DFT results

substitutional W at a lattice site 0.8 Å below the stepped Ru(101̄5) surface | RPBE on rescaled rev-vdW-DF2 geometries (remark: the same calculation in rev-vdW-DF2 missed its lab check on pure metals) | substitutional energy of W at the Ru site (μ_W and μ_Ru from the pure solids): -0.23 eV | impurity segregation energy, E(this site) − E(same site type 3.9 Å deep): 0.11 eV
monoclinic ZrO2 (space group P21/c), C on O's site, charge +1, spin 1/2, on the O site with 3 Zr at a mean 2.09 Å, about C1 symmetry, nucleus: O with 4 Zr at 2.16 to 2.29 Å, 2.65 Å from the atom with the most spin | PBEsol on HSE06 geometries (remark: this charge is never the stable one) | ¹⁷O isotropic hyperfine coupling constant: -8.18 MHz | oxygen-17 anisotropic hyperfine constant b, defined by A∥ = a + 2b: -4.70 MHz | ¹⁷O NQCC: -1.00 MHz | N↑ − N↓ in the atom's Voronoi cell: 0.030 electrons
the aqueous oxidation of the Si-Si bond of SiH-Si under the dimer of a nine-atom cage cut from Si(100) and capped with H (a cluster model of silicon) by HO2⁻, 3 further explicit waters, etchant at 1 mol/L, multistep oxidation | PBE0-D3(BJ)/SMD//B3LYP-D4 (remark: this method missed its lab check) | ΔG‡(25 °C, largest rise from reactants or any earlier minimum): 37.5 kJ mol⁻¹ | log10 k (Eyring, per bond, k in s⁻¹, 25 °C, 1 M etchant): 6.2
gas-phase reaction MoCp2 + SiH3OH → MoH(OSiH3)Cp2, second reactant: a molecular model of a lone silanol, in its smallest model; surface modeled: silica | PBE0-D3(BJ)//ωB97X-D3(BJ) (remark: not checked against measurements) | ΔH‡(298 K) relative to separated reactants on the singlet surface: 30.2 kJ mol⁻¹
oxygen vacancy with incorporated nitrogen near the interface of amorphous SiO₂ on amorphous InGaZnO₄, model 2, 3.2 Å into the a-InGaZnO₄ from interface 1 | r2SCAN (remark: one site in one model; a metastable level in HSE06; the same calculation in HSE06 missed its lab check) | thermodynamic transition level ε(+1/0) relative to the valence band maximum of amorphous InGaZnO₄: 0.42 eV | thermodynamic transition level ε(0/-1) relative to the valence band maximum of amorphous InGaZnO₄: 0.26 eV
gaseous PCl5, name: phosphorus pentachloride | CCSD(T)//ωB97X-D3(BJ) | IE_v: 10.95 eV
aluminum nitride (AlN), Ge incorporated on the N sublattice, charge +1, spin 1, about Cs symmetry, nucleus: N with 4 Al at 1.86 to 1.90 Å, 3.05 Å from the atom with the most spin, mean of 2 alike | HSE06 | a_iso(¹⁴N): 8.33 MHz | axial part b of the ¹⁴N hyperfine interaction (A∥ = a_iso + 2b): 2.23 MHz | quadrupolar coupling constant C_Q for nitrogen-14: 0.29 MHz | electric field gradient asymmetry parameter: 0.54 | N↑ − N↓ in the atom's Voronoi cell: 0.087 electrons | spin-up minus spin-down s occupation in the atom's PAW sphere: 0.007 electrons
Si–O bond cleavage in Si(OH)₃-OSi(OH)₃ (a cluster model of SiO₂) by HF together with H₃O⁺ in aqueous solution, associative mechanism, 3 additional explicit waters, preformed etchant complex at 1 mol/L | ωB97M-V/C-PCM//B3LYP-D4 (remark: this method missed its lab check) | Gibbs free energy change for forming the third intermediate (adduct) from the isolated reactants at 25 °C: 35.8 kJ mol⁻¹ | ΔG(separated reactants → product complex) at 25 °C: 6.1 kJ mol⁻¹
cubic Ru-Al compound RuAl (space group Pm3̄m), vacancy-mediated Ag diffusion, substitutional on the Al site, paired with an Al vacancy, chemical potentials limited by the elemental phases or spontaneous vacancy formation, competing compounds neglected | r2SCAN (remark: this method missed its lab check; a structure wasn't relaxed in its final electronic state; a lower, disordered structure isn't counted; an upper bound; the vacancy wasn't relaxed in its final electronic state; diffusion in real samples may be far faster) | Q with thermal equilibrium vacancies (Ru-rich limit): 5.30 eV | Q with thermal equilibrium vacancies (Al-rich limit): 6.73 eV
monoclinic hafnium oxide (HfO₂) (space group P2₁/c), tensile loading ∥ [101̄], lateral and shear stresses relaxed, baddeleyite structure, a < b < c, monoclinic angle β = 100° | r2SCAN | ε_trans (⊥ load, ⊥ [010]) at ε_axial = +10.4%: -3.0 % | ε_trans (⊥ load, ⊥ [010]) at ε_axial = +11.2%: -3.2 % | ε_trans (⊥ load, ⊥ [010]) at ε_axial = +12.5%: -3.4 %
monolayer PtSe₂ on monolayer HfS₂ in antiparallel AbC AcB stacking, registry given bottom first, anions in caps, strained to a shared lattice constant a | HSE06 on r²SCAN+rVV10 geometries (remark: not checked against measurements) | calculated band gap: 1.08 eV
dissociation of adsorbed SiH₂OCH₃ into SiHOCH₃* and H* on Si-terminated TaSi₂(101̄2) | r²SCAN+rVV10//rev-vdW-DF2 (remark: the same calculation in rev-vdW-DF2 missed its lab check; the surface itself rearranges) | activation barrier relative to the adsorbed reactant: 0.40 eV
polar orthorhombic (Pca21) ZrO2 with In on 12.5% of the cation sites and Ta on 12.5% of the cation sites, stress-free, one quasi-random Zr24In4Ta4O64 cell, uniform polarization reversal with oxygen crossing the cation planes, through Pbcm | r2SCAN (remark: the same calculation in r2SCAN+rVV10 missed its lab check; real films switch at far lower fields) | forward intrinsic coercive field (maximum-slope estimate from the switching path): 16.4 MV/cm | backward intrinsic coercive field (maximum-slope estimate from the switching path): 14.6 MV/cm
amorphous InGaZnO4, O atom (bonded to 3 In and 1 Zn; 3.39 Å from the defect) at interstitial H (charge -1; as a hydroxyl; nearest metals In at 2.5 Å, In at 2.5 Å, In at 2.6 Å, Zn at 2.9 Å and Ga at 3.1 Å) | r2SCAN (remark: not checked against measurements; a learned potential made the glass; metals trap two of the electrons, and in HSE06 such forms are almost never as stable as charge +1; includes a lasting rearrangement of the glass; without the cell's charged background, about 0.2 eV higher per unit of positive charge; with the core hole its sign may differ) | O 1s binding energy shift in the initial-state approximation, relative to the O mean in the pristine film: -0.05 eV | ΔE_B(O 1s, initial state) with respect to the same site in the defect-free cell: 0.16 eV
orthorhombic rhodium silicide (Rh₂Si) (space group Pnma), off-center substitutional C at the Si site | PBEsol (remark: not checked against measurements) | formation energy relative to the most stable C site in the extreme Rh-rich limit, where a native defect has zero formation energy: 0.00 eV | formation energy relative to the most stable C site in the extreme Si-rich limit, where a native defect has zero formation energy: 1.12 eV | ΔE_f relative to the most stable C site (midpoint chemical potentials): 0.00 eV
hydroxylated α-cristobalite SiO₂(101) (single silanols, 4.9 OH/nm²), N atom (in C6H20HfN3O3Zr; bonded to 2 C and Hf; accepting an H bond from O; one of 3 alike) of the adsorbed product of the step Zr-O-H* + Hf(NMe2)4 → Zr-O-Hf(NMe2)3* + HNMe2 (earlier: ZrCl4 binds at O-H and loses Cl as HCl, then H2O replaces the grafted group's Cl with OH, releasing HCl (three times)), coverage 0.61 × 10¹⁴ cm⁻² | r²SCAN on r²SCAN+rVV10 geometries (remark: the product may have lower forms) | Bader charge on N in the ground state: -1.29 e | Bader atomic charge q(N) in the core-hole final state, hole charge counted: -1.20 e | core-hole-induced increase in the adsorbate's Bader electron count (overestimates CT): 0.14 | peak-to-peak variation of the initial-state nitrogen 1s shift among like atoms: 0.14 eV
gas-phase reaction e + CHFBrI → CHBrI + F⁺ + 2e | B2GP-PLYP-D3(BJ)//ωB97X-D3(BJ) (remark: this method's mean absolute error is over its lab check's limit) | reaction threshold energy from thermochemistry at 0 K: 21.80 eV
Al-site Cl at the coincidence interface of Al₃Sc(111) on O-terminated α-quartz SiO₂(0001), substituting for Al 0.4 Å from the interface plane, one solute atom per 0.87 nm², matched at 3:4 surface cells, rotated by 30°, SiO₂ strained by 1.7% and 1.7% | r2SCAN (remark: not checked against measurements; an idealized interface, with no sites tried inside the SiO2; the partner has distorted; a lower structure may exist) | segregation energy from substitutional solution in the Al₃Sc bulk (negative when the solute is bound): -3.93 eV
the gas-phase dissociative electron attachment e⁻ + SiHMe(OEt)2 → SiHMe(OEt)⁻ + OEt | ωB97M-V//ωB97X-D3(BJ) (remark: not checked against measurements; a structure keeps a stray imaginary mode) | reaction threshold energy from thermochemistry at 0 K: 3.96 eV
the gas-phase ligand exchange WF6 + AlCl3 → WClF5 + AlCl2F | ωB97X-D3(BJ) | entropy change at 298 K and 1 bar from the separated reactants to the singlet activated complex of step 2 of 2: -173.8 J/(mol K) | zero-point part of the activation enthalpy with respect to the separated reactants in step 2 of the 2-step singlet mechanism: 5.4 kJ mol⁻¹
amorphous Si₃N₄ with surface densities of 4.3 NH₂ and 4.3 NH per nm², reaction N-[C4H8O]* + RuCp2 → N-Ru(C5H5)* + [C4H8O]C5H5* (RuCp2 = bis(cyclopentadienyl)ruthenium) at a full inhibitor layer of butanal (bound by butanal → C4H8O*; 0.9 per nm²), lateral cell area 1.16 nm², under 10 Pa of gas | transition-state theory on rev-vdW-DF2//r²SCAN+rVV10 (remark: not checked against measurements; a higher saddle may lie on the way; from a constrained structure, not a true saddle; its edge-sharing tetrahedra may be unusually reactive; one patch of a glass that a learned potential made; the product can fall back, so it assumes a further step that takes 1 s; the slab has a lower form; with estimated vibrations) | log10 of the net turnover frequency in s⁻¹ at 150 °C, neglecting competing reactions: -35.7 | log10 of the net turnover frequency in s⁻¹ at 250 °C, neglecting competing reactions: -30.0 | log10 of the net turnover frequency in s⁻¹ at 350 °C, neglecting competing reactions: -27.3
native oxide of molybdenum, modeled as amorphous MoO₃ with 4.1 OH per nm², MoCl5 adsorbed on a full inhibitor layer of ethanol (bound by EtOH + OH* → C2H5O* + H2O; 3.4 per nm²), in-plane cell area 1.46 nm² | r²SCAN+rVV10 (remark: not checked against measurements; one patch of a glass that a learned potential made) | molecular adsorption energy, E(surface + molecule) − E(surface) − E(molecule): -1.62 eV
near-interface dangling-bond defect on a Si atom bonded to three O atoms, in SiO₂ on (001) silicon (model 3), 3.6 Å into the amorphous SiO2 from interface 2, total charge 0, reaction: Si-H + H′2 → Si-H′ + HH′ | RPBE (remark: one path at one site in one model; the same calculation in HSE06 missed its lab check) | initial-state energy relative to the isolated neutral passivated site and gas-phase H₂: 0.63 eV | energy of the transition state with respect to a lone neutral passivated site and a free H₂ molecule: 2.82 eV | relative energy of the final state (zero = neutral passivated site alone + H₂ gas): 0.12 eV
surface reaction Mo(acac)2(ads) → Mo(CH₃C(O)CHC(CH₂)O)(acac)(ads) + H(ads) on Mo(321), acac: acetylacetonate | harmonic transition-state theory on rev-vdW-DF2 (remark: this method missed its lab check on barriers) | log₁₀ of the forward rate constant k_f (s⁻¹) at 200 °C: 12.9 | log₁₀ of the forward rate constant k_f (s⁻¹) at 300 °C: 13.0 | log₁₀ of the forward rate constant k_f (s⁻¹) at 400 °C: 13.1 | lg(k_rev/s⁻¹) at 300 °C, site-normalised, unit coverages: 5.0